{"formula": "InGaZnO4 (R3m) with Ca on 11.1% of the Zn sites (1.4×10²¹ cm⁻³)", "case": "crystal with Ga and Zn in separate layers, periodic array of neutral dopants, at the undoped r2SCAN lattice, no spin-orbit coupling", "xc": "TASK on r²SCAN geometries", "remark": "not checked against measurements", "dopant scattering strength for electrons 1.51 eV from the band edge at scattering vector 0.73 Å⁻¹, as rms matrix element times cell volume [eV Å³]": 30}